Calculations on Nb2V3Fe (R-3m) (-3% biaxial strain in the (0001) plane) with PBEsol yield a V/N of 13.8 Å³ per atom.

With r2SCAN+rVV10, we obtain for TiCoAl (I4mm) (-1.5% [001] uniaxial strain) an in-plane ρ_0 × λ (⊥ c) of 12.30 10⁻¹⁶ Ω m², a bulk resistivity × MFP, c direction of 14.21 10⁻¹⁶ Ω m², a strain-induced change in total energy of 1.122 meV atom⁻¹ and a longitudinal stress in uniaxial tension (+) or compression (−) of -1.657 GPa.

With r2SCAN, we obtain for CdSn2ZnO4 (Pm) a ΔE_f of -1.32 eV/atom.

Calculations on MgBeGe₂As₄ (I4̄) with SevenNet-l3i5 (machine-learned potential) yield a G_VRH of 19.69 GPa, a Hill-averaged Young's modulus of 52.98 GPa, an elastic tensor component C11 of 72.18 GPa, an elastic tensor component C12 of 48.96 GPa, an elastic tensor component C13 of 47.64 GPa and an elastic tensor component C33 of 82.56 GPa.